## Cr$_{3}$CN$_{2}$ in Immm, no. 71
DFT (PBEsol) results
ΔH$_{f}$: -0.32 eV per atom

## Ni$_{4}$MnAl$_{3}$ in Im$\bar{3}$m, no. 229
SevenNet-0 (machine-learned potential) results
ΔH$_{f}$: -0.49 eV per atom

## Pt$_{4}$SiPb$_{3}$ in Pm, no. 6
TPSS results
remark: doubtful: it includes the strain energy of another functional's geometry
ΔH$_{f}$: -0.21 eV per atom

## MnNiAgAl in P4mm, no. 99
DFT (PBE) results
ΔH$_{f}$: -0.10 eV per atom